At the DD-PBE0 on HSE06 geometries level, a complex of a nitrogen-for-carbon substitution and a chlorine-for-carbon substitution in 4H-silicon carbide (4H polytype, charge -1, spin 1/2, on the hexagonal site of C and the hexagonal site of C, about C1 symmetry) shows a total spin population on the C atoms of 0.30 electrons, a total spin population on the Cl atoms of 0.02 electrons, a total spin population on the N atoms of 0.00 electrons and a total spin population on the Si atoms of 0.68 electrons. At the rev-vdW-DF2 level, the band of the Ge-B stretch of BH2 bonded to two Ge (mixed with the skeletal bend at GeH bonded to B and two Ge; the higher in wavenumber of 2 such; one mode per cell) at the reacting site after the step BH3(g) → BH2* + H* (at the two atoms of one dimer (bare Ge and bare Ge)) on clean (2 × 1) Ge(001) surface (2.6 nm² cell) (remark: other bonds also changed, which the equation doesn't show; the product may have lower forms) shows a mean internuclear distance r of the bonds taking part in the stretch of 2.014 Å. According to ωB97M-V//ωB97X-D3(BJ), the gas-phase dissociative ionization e⁻ + Ga(NH2)(NHtBu)2 → Ga(NHtBu)2⁺ + NH2 + 2 e⁻ (remark: not checked against measurements) has a 0 K thermochemical threshold energy of 9.57 eV. At the HSE06 on r2SCAN geometries level, the metal atom (of those within 4 Å) whose 1s level changes most at an O vacancy (charge +2) in amorphous mixed oxide of indium, gallium and zinc in the atomic proportions 2:1:1 (remark: such values missed their lab check, which had only other elements; a learned potential made the glass; some sites include a lasting rearrangement of the glass) shows a ¹¹⁵In NMR quadrupolar coupling magnitude abs(C_Q), averaged over 17 In sites of 300 MHz, a minimum magnitude of the ¹¹⁵In quadrupolar coupling constant C_Q over 17 In sites of 172 MHz, a largest ¹¹⁵In NMR quadrupolar coupling magnitude C_Q among 17 sites where the atom in question is indium of 492 MHz, a 1σ spread in the magnitude of C_Q(¹¹⁵In) across 17 In sites of 103 MHz and a ¹¹⁵In NMR quadrupolar coupling magnitude abs(C_Q), averaged over the 9 sites with 5 In–O bonds each of 280 MHz. According to HSE06 on r2SCAN geometries, an O atom (bonded to 2 Ga and 1 Zn; 3.56 Å from the defect) at interstitial H (charge -1; as a hydroxyl; nearest metals Ga at 2.4 Å, Ga at 2.5 Å, Ga at 2.6 Å, Ga at 3.0 Å and In at 3.1 Å) in amorphous mixed oxide of indium, gallium and zinc in the atomic proportions 1:4:1 (remark: such values missed their lab check; a learned potential made the glass; metals trap two of the electrons, and in HSE06 such forms are almost never as stable as charge +1) has a ¹⁷O quadrupole coupling C_Q (eQV_zz/h) of 4.79 MHz. At the r²SCAN level, an α-In2Se3-type Ga2S2Se monolayer ordered S-Ga-S-Ga-Se upward (the polar form is the one with its fourfold metal below, uniform polarization reversal at fixed lattice) (remark: not checked against measurements) shows a ΔEsw from the polar form of 65.74 meV per 5-atom cell and a reverse switching barrier (reversed → polar) of 37.71 meV per 5-atom cell. According to HSE06-D3(BJ)//r2SCAN+rVV10 with a ωB97M-V cluster correction, the reaction N-AlEt2* + NH3 + NH3 → N-AlEt(NH2)* + C2H6 + NH3 (co-reactant's ligand exchange; following N-H* + AlEt3 → N-AlEt2* + C2H6; the grafted Al is bonded to one N and two NH2 of the surface) on β-Si3N4(0001) surface with 6.0 NH2/nm² and 6.0 NH/nm² (1.50 nm² cell) (remark: not checked against measurements; includes a rearrangement of the surface; other bonds change too) has an E_coads of both molecules prior to reaction, negative for binding of -1.18 eV. At the HSE06 on r2SCAN geometries level, an In atom (bonded to 6 O; to 5 O without the defect; 3.36 Å from the defect) at interstitial H (charge +1; as a hydroxyl; nearest metals Zn at 2.4 Å, In at 2.6 Å, In at 2.8 Å, In at 2.8 Å and In at 3.4 Å) in In-Zn-O in the amorphous phase (In:Zn at. ratio 2:1) (remark: such values missed their lab check, which had only other elements; a learned potential made the glass; includes a lasting rearrangement of the glass; the sign means little, as η is near 1) shows a ¹¹⁵In quadrupole coupling C_Q (eQV_zz/h) of 226 MHz. At the r²SCAN level, a Zn atom (bonded to 4 O; 3.47 Å from the defect) at interstitial H (charge +1; as a hydroxyl; nearest metals Zn at 2.3 Å, Zn at 2.4 Å, Zn at 2.5 Å, Zn at 2.8 Å and In at 3.3 Å) in In-Zn-O in the amorphous phase (In:Zn at. ratio 1:3) (remark: not checked against measurements; a learned potential made the glass; includes a lasting rearrangement of the glass; without the cell's charged background, about 0.2 eV higher per unit of positive charge; with the core hole its sign may differ) shows an initial-state zinc 1s core-electron binding energy minus its mean value in the film without defects of 0.34 eV and an initial-state Zn 1s core-level binding energy shift relative to the same atom in the defect-free structure of 0.09 eV. At the r2SCAN on HSE06 geometries level, C on O's site next to F on O's site in HfO2 in Pca21 (charge +2, spin 1/2, on the O site with 3 Hf at a mean 2.10 Å and the O site with 3 Hf at a mean 2.10 Å, about C1 symmetry, nucleus: O with 1 C at 1.43 Å and 2 Hf at 2.06 to 2.19 Å, 1.43 Å from the atom with the most spin) (remark: the electron may be partly the host's own; in a test radical the isotropic part was over 25% off the all-electron value) shows a ¹⁷O hyperfine coupling (Axx + Ayy + Azz)/3 of -28.8 MHz and an anisotropic ¹⁷O hyperfine coupling constant b (A∥ = a + 2b) of -22.1 MHz. According to LDA, zinc blende ZnS doped with 8.33% Mg on the cation sites (stress-free, one quasi-random Zn44Mg4S48 cell) (remark: not checked against measurements) has a lattice constant a of 5.321 Å. At the r²SCAN level, a complex of a selenium-for-arsenic substitution and a nitrogen-for-arsenic substitution in cubic gallium arsenide (charge +1, Cs symmetry, local vibrational mode: the 3rd highest of 3) shows a vibrational frequency in the harmonic approximation of 431 cm⁻¹, a harmonic mode frequency ω (64-site supercell, Brillouin zone sampled at one point) of 438 cm⁻¹ and a harmonic vibrational frequency with the defect's ¹⁴N replaced by ¹⁵N of 417 cm⁻¹.